Computed values

H/Ge(111) at a coverage of one H on every top-layer Ge atom, etch step (*Ge)GeH2F + HF(g) + H2O(g) → *GeH + GeH2F2(g) + H2O(g) (HF breaking the last Ge-Ge back bond, with H2O as the proton's relay), periodic slab with a lateral area of 1.25 nm² / r2SCAN+rVV10 (remark: the saddle covers only part of the step) / barrier ZPE correction (referenced to the adsorbed initial state): 0.02 eV / zero-point vibrational energy (ZPVE) contribution to the transition state energy relative to isolated reactants: 0.17 eV
amorphous SiO2 surface with OSiMe3 and OH coverages of 2.1 and 2.1 nm⁻², respectively, etch step (*O)3Si(OH) + HF(g) + NH3(g) → (*O)3SiF + H2O(g) + NH3(g) (HF replacing OH, with NH3 as the proton's relay), initial coordination shell of the reacting Si: 4 O at 1.60, 1.61, 1.62 and 1.65 Å, scissile bond 1.62 Å, supercell area 1.45 nm² / r2SCAN+rVV10 (remark: a proton is already shared or passed in the adsorbed state; one patch of a glass that a learned potential made; one site of one small amorphous model) / barrier ZPE correction (referenced to the adsorbed initial state): 0.03 eV / zero-point correction ΔE_ZPE to the adsorption energy of the co-adsorbed reactant pair: 0.20 eV